Simulation summary

Task: estimate the rev-vdW-DF2//r2SCAN+rVV10 result for Mo(CO)6 adsorbed on a full inhibitor layer of acetic acid (bound by AcOH → C2H3O2* + ½ H2; 7.4 per nm²) on W(110) (clean surface) (1.48 nm² cell) (remark: not checked against measurements).
Answer: energy change on adsorption of the intact molecule (negative if bound) -0.31 eV

Task: estimate the ωB97M-V//ωB97X-D3(BJ) result for the gas-phase dissociation Ru(cod)(CO)2 → Ru(CO)2 + cod (cod: 1,5-cyclooctadiene) (remark: not checked against measurements).
Answer: bond dissociation energy D_0 2.65 eV